First-principles data

AlGaMg₄ (#38) | DFT (r2SCAN) | states at the Fermi level: 0.35 per eV per atom